DFT results

* otherwise clean GaSb(110), reaction H2(g) + Cl* → H* + HCl(g) (exchange with a surface group; the molecule's H atom bonds to the surface group's Cl atom, and the rest of the molecule stays on the surface) at a surface Ga atom, a neighbouring Sb bears H, 1.58 nm² cell: rev-vdW-DF2//r²SCAN+rVV10 (remark: not checked against measurements) barrier height referenced to the adsorbed state 0.94 eV, transition-state energy relative to the separated reactants 0.87 eV, reverse activation energy from the adsorbed products 0.17 eV, overall activation energy, largest rise from any state to a later one, with desorption included 1.21 eV
* ordinary bond between two As atoms in the near-interface region of Al2O3 on (001)-oriented, As-terminated GaAs, 1.5 Å into the GaAs from interface 2, the lower As-terminated (001) face of GaAs against Al2O3, total charge +1, reaction: among the atoms of As-H-As, a step that breaks As-H, As-As and O-Al and forms As-As, As-Al and O-H: r²SCAN + harmonic transition-state theory (remark: one path at one site in one model; a more direct path may be much lower; an end point may not be fully relaxed; more than one step, with one saddle converged; only H's modes are counted; no tunnelling; not checked against measurements) forward H/D kinetic isotope effect at 125 °C 2.2, forward H/D kinetic isotope effect at 400 °C 1.7
* indium monophosphide [#216], substitutional C on the In site at the In-core 90° Shockley partial, Burgers vector 1/6⟨112⟩, line along ⟨110⟩, glide plane (111), core structure: glide set, with the double-period reconstruction, one defect per 16.7 Å of line: HSE06 on r²SCAN geometries (remark: the same calculation in r2SCAN missed its lab check in Si; the core shifts or is rebuilt, so it depends on the defects' spacing; includes the potential of a charged line, which depends on the cell) Eb to the dislocation, attraction positive, EF − E_VBM = 64% of Eg, q = +2 at the core and +1 in the bulk 1.53 eV
* bare NiAl(110), ordered monolayer of the carboxylic acid C5H10O2 (R-COOH → RCOO* + ½ H2, R = butyl), 4.33 molecules per nm², 1 per cell: rev-vdW-DF2 (remark: this kind of calculation missed its lab check) molecular layer thickness, taken as the vertical distance from the uncoated surface's top atom to the layer's top atom, H not counted 6.7 Å
* third intermediate (INT3) in the aqueous H3PO4 cleavage of the Si-N bond of SiF3-NHSi(CH3)3, a cluster model of SiCN, 3 further explicit waters, etchant at 1 mol/L, associative path; at this point: adduct: ωB97M-V/SMD//B3LYP-D4 Wiberg bond order (WBO) of the silicon–nitrogen bond to the leaving group 0.48, IAO partial charge of the central Si 1.93 e, IAO charge q(N) of the leaving atom -0.92 e
* rhombohedral barium titanium oxide, Ni interstitial (Ni_i): HSE06 hybrid DFT (remark: a lower state may be missing; this method missed its lab check on levels) 300 K emission peak width (FWHM) for capture of a VBM hole by the +1 charge state 0.79 eV
* reaction Hf(NH2)CpCl3* → Hf(HCl)Cp(NH)Cl2* on Hf/N-terminated HfN(100): harmonic transition-state theory on r²SCAN+rVV10//rev-vdW-DF2 (remark: the same calculation in rev-vdW-DF2 missed its lab check on barriers; an adsorbate's ring lies on the surface, and has nearly left its metal; the path's real top is probably higher; probably too high; only an estimate, as no saddle converged) log10 of the reverse rate constant in s⁻¹ at 300 °C 4.0
* amorphous In-Ga-Zn oxide (In:Ga:Zn = 5:1:3), Zn atom (bonded to 5 O at 1.92 to 2.35 Å), defect-free, quenched sample 5: r²SCAN with semicore states (remark: such values missed their lab check; a learned potential made the glass) ⁶⁷Zn quadrupole coupling constant (C_Q) -18.4 MHz
* bare Pt(111) slab, Mo atom (in C5MoO5; bonded to 4 C and O, and to 2 Pt of the surface) of reacted Mo(CO)6 (split into C5MoO5 (on Pt) and CO (on Pt)), coverage 0.94 × 10¹⁴ cm⁻²: r²SCAN ΔSCF on r²SCAN+rVV10 geometries (remark: not checked against measurements; other products may be lower; less sure for a transition metal in a compound) Mo 3d5/2 core-level shift vs. Mo bonded to 6 C in gaseous molybdenum hexacarbonyl (adsorbate-free surface work function added) -1.34 eV, initial-state part of the Mo 3d5/2 shift (relative to Mo bonded to 6 C in gaseous hexacarbonylmolybdenum, after adding the adsorbate-free surface's work function) 1.44 eV, final-state (screening) part of the Mo 3d5/2 shift (relative to Mo bonded to 6 C in gaseous hexacarbonylmolybdenum, after adding the adsorbate-free surface's work function) -2.78 eV
* pristine TiC(100), ordered monolayer of the thiol C12H26S (R-SH → RS* + ½ H2, R = dodecyl), Γ = 4.29 molecules nm⁻², 2/cell: rev-vdW-DF2 n(gauche) for the tail bonds 0 per cell, average number of bonds between adsorbate and surface, Nb 2.5 per molecule, d(S_mol–C_surf) 1.81 Å, mean molecule–substrate sulfur–titanium bond distance 2.59 Å
* Ir(100) surface with a 2,4-pentanedionate adlayer, 1.19 nm² cell, acac: acetylacetonate: rev-vdW-DF2 work function at a coverage of 3.4 per nm² 3.59 eV, mean net charge per adsorbate from Bader analysis, coverage 3.4 per nm² -0.71 e, work function at a coverage of 5.0 per nm² 4.92 eV, mean net charge per adsorbate from Bader analysis, coverage 5.0 per nm² -0.39 e
* a-InGaZnO (In:Ga:Zn = 1:3:2), O atom (neighbours Ga at 1.93 Å (which has 4 O), Zn at 2.01 Å (4 O), In at 2.18 Å (6 O), In at 2.20 Å (6 O)), pristine structure from quench run 8, 1 eV line broadening, absolute energy scale set by the measured peak of ZnO: LAK with a full core hole on r²SCAN geometries (remark: such values missed their lab check; a learned potential made the glass) oxygen K-edge photoabsorption onset (defined by σ reaching 0.25 Mb) 532.32 eV, absorption-weighted mean photon energy ⟨E⟩ at the O K edge from 528 to 548 eV 538.48 eV, oxygen K-edge absorption peak energy (1st of 2 peaks) 534.2 eV, E_peak (O K-edge XAS, 2nd of 2 peaks) 538.5 eV
* hafnium(IV) carbide [#225], Os diffusion by exchange with a vacancy, substitutional on the C site, paired with V_C: r2SCAN meta-GGA (remark: this method missed its lab check) Q at fixed vacancy concentration 2.28 eV
* breakdown of OC(O)CHCO already adsorbed on rhodium (100) into CHC(O)O* and CO*: RPBE//rev-vdW-DF2 activation energy from the adsorbed reactant 0.37 eV
* C replacing O, plus added H, near the interface of an amorphous HfO2 layer on amorphous InGaZnO4, at a depth of 6.7 Å in amorphous InGaZnO4 from interface 1: r2SCAN meta-GGA (remark: one site in one model; one charge is only metastable; the glass itself may hold the carrier; the passivant doesn't stay bonded at the defect; includes a wider rearrangement of the stack; the same calculation in HSE06 missed its lab check) E(+2/+1) − EV, with EV of amorphous InGaZnO4 1.73 eV
* amorphous GaZnO_x (Ga/Zn = 5/1), Ga atom (bonded to 4 O at 1.85 to 1.90 Å), undefected host, quenched structure no. 3: LAK on r²SCAN geometries (remark: such values missed their lab check; a learned potential made the glass) ⁷¹Ga NMR quadrupolar coupling parameter C_Q 19.5 MHz
* α-cristobalite SiO2(101) with 4.9 single silanols per nm², reaction O-InMe2* + H → O-InMe* + CH4 (ligand's removal by a hydrogen atom; following O-H* + InMe3 → O-InMe2* + CH4; the grafted In is bonded to one O and one OH of the surface), 1.63 nm² cell: r²SCAN+rVV10 (remark: not checked against measurements; a lower path may exist; an electron probably moves, or a bond changes, on adsorption; the surface has already gained unpaired spins) E_act (adsorbed reactants → TS) 0.12 eV
* OsAl [#221], Rh diffusion by exchange with a vacancy, Os-site species + V_Os pair, chemical-potential range cut off by elemental precipitation or spontaneous vacancies, stability against other compounds not imposed: RPBE on r²SCAN geometries (remark: the same calculation in r2SCAN missed its lab check; diffusion in real samples may be far faster) Q with thermal equilibrium vacancies (Os-rich limit) 3.97 eV, Q with thermal equilibrium vacancies (Al-rich limit) 3.24 eV
* gas-phase oxidative addition TaHCp2 + CH4 → TaH2(CH3)Cp2: PBE0-D3(BJ)//ωB97X-D3(BJ) (remark: the same calculation in ωB97M-V missed its lab check on activation energies; strong spin-orbit coupling is left out) enthalpy barrier at 298 K with respect to the free reactants on the singlet potential energy surface 24.2 kJ/mol
* Cd-doped Si3Ge (P-4m2, 2.08% of Si sites substituted, 7.5×10²⁰ cm⁻³), ordered alloy, periodic neutral dopants, site beside 2 Si and 2 Ge, undoped r2SCAN lattice, site symmetry mm2, no SOC: r2SCAN meta-GGA (remark: not checked against measurements) computed undoped host band gap 0.553 eV
* hafnium zirconate [#7], complex of N at the O position and N at the O position (NO–NO), ordered alloy, ground-state structure in each charge state: DD-r²SCAN (remark: not checked against measurements) defect relaxation volume in charge state +3 at EF = E_VBM 11.5 Å^3, relaxation volume in charge state +3 with the Fermi level at the conduction band minimum 18.0 Å^3
* amorphous Al2O3 with 7.2 F atoms/nm², surface Al atom (bonded to F and 2 O, and to C of the adsorbate; 1.1 Å below the adsorbate-free surface's top heavy atom) beside reacted CF2 (split into CF (on Al and O) and F (on Al)), coverage 0.90 × 10¹⁴ cm⁻²: PBEsol ΔSCF on r²SCAN+rVV10 geometries (remark: its lab check passed, but had no case like this; one small patch, and a learned potential made the glass; the surface is metastable, as it has a lower form; other products may be lower) EB(Al 2p3/2) − EB(substrate Al 2p3/2) -0.60 eV
* reaction of adsorbed Co(N,N'-dimethylacetamidinate) with adsorbed O to give an adsorbed Co adatom and adsorbed CH3NC(CH3)(O)NCH3 on Co(0001), Me-amd: N,N'-dimethylacetamidinate: harmonic transition-state theory on rev-vdW-DF2 (remark: this method missed its lab check on barriers) log₁₀(k1/s⁻¹), forward step, per site with θ = 1 for each adsorbed reactant, T = 200 °C -5.3, log₁₀(k1/s⁻¹), forward step, per site with θ = 1 for each adsorbed reactant, T = 300 °C -2.2, log₁₀(k1/s⁻¹), forward step, per site with θ = 1 for each adsorbed reactant, T = 400 °C 0.0, log10 of the reverse reaction rate per site in s⁻¹ at unit coverages and 300 °C 9.9
* near-interface V_Ga-2H complex at Al2O3 on GaN(0001), d = 0.8 Å into GaN, interface 1: Ga-polar GaN(0001)/Al2O3: r2SCAN meta-GGA (remark: one site in one model; a metastable level in HSE06; the same calculation in HSE06 missed its lab check) thermodynamic charge-state transition energy (0/-1) from the valence band top of GaN 0.48 eV